Computed values

C–O bond cleavage in chemisorbed CO, leaving C and O adatoms on Rh(111) | optB88-vdW//rev-vdW-DF2 (remark: the same calculation in rev-vdW-DF2 missed its lab check) | Ea from the adsorbed reactant 2.84 eV | transition-state energy relative to the gas-phase reactant 0.83 eV
wurtzite AlN with 83.3% Ga on the cation sublattice, unstressed, disorder represented by a single Ga40Al8N48 quasirandom cell | r2SCAN+rVV10 | Ga effective coordination number 4.0 | average length of bonds to Ga 1.943 Å | Al effective coordination number 4.0 | average length of bonds to Al 1.893 Å | N effective coordination number 4.0 | average length of bonds to N 1.934 Å
reaction W((CH3)3CN)2(N(CH3)2)2* → W((CH3)3CN)2(CH3NCH2)(N(CH3)2)* + H* on Si-terminated tetragonal WSi2(112) | RPBE//rev-vdW-DF2 | Ea from the adsorbed reactant 1.91 eV | transition-state energy relative to the gas-phase reactant 1.83 eV
a-Al2O3 with a surface OH coverage of 7.2 per nm², reaction OH* + OctPO3H2 → C8H18O3P* + H2O (OctPO3H2 = octylphosphonic acid), surface cell area 2.22 nm² | r2SCAN+rVV10 (remark: not checked against measurements; one patch of a glass that a learned potential made; other bonds change too; the path is probably at a poor site; the slab has a lower form) | reaction energy from the separated reactants to the adsorbed products -1.76 eV | energy of the separated products relative to the separated reactants -1.19 eV | reaction energy for desorption of the gaseous product 0.57 eV